With HSE06 (partly with r2SCAN force constants) + T-matrix and Boltzmann transport, we obtain for indium on the carbon site (In_{C}) in β-SiC (charge +2, 3 unpaired electrons, no free-carrier scattering, 1e20 defects/cm³) (remark: the same calculation in r2SCAN missed its lab check on dopants that give free carriers; the defect's scattering is probably a little low; leaves out scattering by the defect's spin or reorientation; may not be converged in the phonon mesh; from a small supercell, whose images affect the defect strongly) a κL (300 K, defect IFC perturbation only) of 254 W/mK.
Calculations on selenium on the oxygen site (Se_{O}) in monoclinic Ga2O3 (threefold (two octahedral Ga neighbors) O site, neutral, 1e20 defects/cm³, axes b < c < a) with r2SCAN + T-matrix and Boltzmann transport (remark: this method missed its lab check) yield a lattice contribution to the thermal conductivity parallel to a at 300 K of 12.9 W/mK, a phonon thermal conductivity in the b direction at 300 K of 19.4 W/mK and a lattice thermal conductivity κL along c* at 300 K of 16.6 W/mK.
Calculations on Cl on N's site in wurtzite AlN (P63mc) (neutral, Cl relaxed off the site, 1e20 defects/cm³, averaged over directions) with PBEsol (partly with r2SCAN force constants) + T-matrix and Boltzmann transport (remark: the same calculation in r2SCAN missed its lab check; the change in the bonds probably reaches beyond the atoms calculated) yield a lattice thermal conductivity at 300 K with a boundary scattering length of 20 nm of 23.1 W/mK, a lattice thermal conductivity at 300 K with a boundary scattering length of 100 nm of 40.5 W/mK and a lattice thermal conductivity at 300 K with a boundary scattering length of 1000 nm of 56.3 W/mK.
Calculations on substitutional hydrogen (H_{C}) in C (Fd-3m) (charge +1, H relaxed off the site, no free-carrier scattering, 1e20 defects/cm³) with HSE06 (partly with r2SCAN force constants) + T-matrix and Boltzmann transport (remark: the same calculation in r2SCAN missed its lab check on dopants that give free carriers; from a small supercell, whose images affect the defect strongly) yield a lattice thermal conductivity at 300 K with a boundary scattering length of 20 nm of 61.4 W/mK, a lattice thermal conductivity at 300 K with a boundary scattering length of 100 nm of 158 W/mK and a lattice thermal conductivity at 300 K with a boundary scattering length of 1000 nm of 327 W/mK.
With HSE06 (partly with r2SCAN force constants) + T-matrix and Boltzmann transport, we obtain for arsenic on the oxygen site (As_{O}) in ZnO (charge -1, no free-carrier scattering, 1e20 defects/cm³, averaged over directions) (remark: the same calculation in r2SCAN missed its lab check on dopants that give free carriers; the defect's scattering is probably a little low) a κL (300 K, defect IFC perturbation only) of 35.5 W/mK.
With HSE06 (partly with r2SCAN force constants) + T-matrix and Boltzmann transport, we obtain for V on Ga's site in ZnInGaO4 (R3m) (ordered model, charge +2, no free-carrier scattering, 1e20 defects/cm³, averaged over directions) (remark: the same calculation in r2SCAN missed its lab check on dopants that give free carriers; the defect's scattering is probably a little low; the real, disordered material conducts heat much less well) a lattice thermal conductivity at 300 K with a boundary scattering length of 20 nm of 5.24 W/mK, a lattice thermal conductivity at 300 K with a boundary scattering length of 100 nm of 9.36 W/mK and a lattice thermal conductivity at 300 K with a boundary scattering length of 1000 nm of 16.0 W/mK.
With HSE06 (partly with r2SCAN force constants) + T-matrix and Boltzmann transport, we obtain for arsenic on the silicon site (As_{Si}) in β-Si3N4 (charge +1, no free-carrier scattering, 1e20 defects/cm³, averaged over directions) (remark: the same calculation in r2SCAN missed its lab check on dopants that give free carriers; the defect's scattering is probably a little low; this method makes the pure crystal's conductivity far too high) a κL (300 K, defect IFC perturbation only) of 191 W/mK.
Calculations on carbon on the aluminum site (C_{Al}) in AlAs (charge +1, no free-carrier scattering, 1e20 defects/cm³) with HSE06 (partly with r2SCAN force constants) + T-matrix and Boltzmann transport (remark: the same calculation in r2SCAN missed its lab check on dopants that give free carriers) yield a κL (300 K, defect mass perturbation only) of 91.2 W/mK.
Calculations on interstitial iron (Fe_{i}) in zinc blende GeSi (F-43m) (ordered model, neutral, 2 unpaired electrons, 1e20 defects/cm³) with HSE06 (partly with r2SCAN force constants) + T-matrix and Boltzmann transport (remark: the same calculation in r2SCAN missed its lab check; leaves out scattering by the defect's spin or reorientation; from a small supercell, whose images affect the defect strongly; the real, disordered material conducts heat much less well) yield a lattice thermal conductivity at 300 K with a boundary scattering length of 20 nm of 8.83 W/mK, a lattice thermal conductivity at 300 K with a boundary scattering length of 100 nm of 20.2 W/mK and a lattice thermal conductivity at 300 K with a boundary scattering length of 1000 nm of 41.3 W/mK.
Calculations on interstitial nickel (Ni_{i}) in corundum (Al2O3) (charge +2, 2 unpaired electrons, no free-carrier scattering, 1e20 defects/cm³) with HSE06 (partly with r2SCAN force constants) + T-matrix and Boltzmann transport (remark: the same calculation in r2SCAN missed its lab check on dopants that give free carriers; the defect's scattering is probably a little low; leaves out scattering by the defect's spin or reorientation) yield a lattice thermal conductivity perpendicular to the c axis at 300 K of 28.7 W/mK and a lattice thermal conductivity along the c axis at 300 K of 30.0 W/mK.
Calculations on interstitial nickel (Ni_{i}) in Ge (neutral, 1e20 defects/cm³) with PBEsol (partly with r2SCAN force constants) + T-matrix and Boltzmann transport (remark: the same calculation in r2SCAN missed its lab check; the host's gap nearly or wholly closes in this functional; rough, as an atom is too loosely held to be harmonic; sensitive to a small gap between the defect's levels) yield a lattice thermal conductivity at 300 K with a boundary scattering length of 20 nm of 5.83 W/mK, a lattice thermal conductivity at 300 K with a boundary scattering length of 100 nm of 10.9 W/mK and a lattice thermal conductivity at 300 K with a boundary scattering length of 1000 nm of 19.0 W/mK.
Calculations on silicon on the nitrogen site (Si_{N}) in GaN (charge -1, no free-carrier scattering, averaged over directions) with PBEsol (partly with r2SCAN force constants) + T-matrix and Boltzmann transport (remark: the same calculation in r2SCAN missed its lab check on dopants that give free carriers; the defect's scattering is probably a little low; the change in the bonds probably reaches beyond the atoms calculated) yield a lattice heat conductivity for 1 × 10¹⁷ defects per cubic centimetre at 300 K of 224 W/mK, a phonon thermal conductivity at 300 K and a defect density of 1 × 10¹⁸ cm⁻³ of 221 W/mK, a phonon thermal conductivity at 300 K and a defect density of 1 × 10¹⁹ cm⁻³ of 196 W/mK, a kph (300 K, defect conc. 1e20 cm⁻³) of 117 W/mK and a κL at 300 K with 1 × 10²¹ defects/cm³ of 44.9 W/mK.
With HSE06 (partly with r2SCAN force constants) + T-matrix and Boltzmann transport, we obtain for titanium on the indium site (Ti_{In}) in InP (charge +1, no free-carrier scattering, 1e20 defects/cm³) (remark: the same calculation in r2SCAN missed its lab check on dopants that give free carriers; the defect's scattering is probably a little low) a κL (300 K, defect IFC perturbation only) of 36.4 W/mK.
With HSE06 (partly with r2SCAN force constants) + T-matrix and Boltzmann transport, we obtain for yttrium on the magnesium site (Y_{Mg}) in MgO (charge +1, no free-carrier scattering) (remark: the same calculation in r2SCAN missed its lab check on dopants that give free carriers; the defect's scattering is probably a little low) a lattice heat conductivity for 1 × 10¹⁷ defects per cubic centimetre at 300 K of 54.8 W/mK, a phonon thermal conductivity at 300 K and a defect density of 1 × 10¹⁸ cm⁻³ of 54.6 W/mK, a phonon thermal conductivity at 300 K and a defect density of 1 × 10¹⁹ cm⁻³ of 52.2 W/mK, a kph (300 K, defect conc. 1e20 cm⁻³) of 40.3 W/mK and a κL at 300 K with 1 × 10²¹ defects/cm³ of 19.9 W/mK.
Calculations on interstitial W in diamond cubic Si (Fd-3m) (neutral, 1e20 defects/cm³) with HSE06 (partly with r2SCAN force constants) + T-matrix and Boltzmann transport (remark: the same calculation in r2SCAN missed its lab check; from a small supercell, whose images affect the defect strongly) yield a lattice thermal conductivity at 300 K with a boundary scattering length of 20 nm of 10.9 W/mK, a lattice thermal conductivity at 300 K with a boundary scattering length of 100 nm of 17.7 W/mK and a lattice thermal conductivity at 300 K with a boundary scattering length of 1000 nm of 24.5 W/mK.
With r2SCAN + T-matrix and Boltzmann transport, we obtain for antimony on the indium site (Sb_{In}) in InN (charge +2, no free-carrier scattering, 1e20 defects/cm³, averaged over directions) (remark: this method missed its lab check on dopants that give free carriers) a κL (300 K, defect mass perturbation only) of 117 W/mK.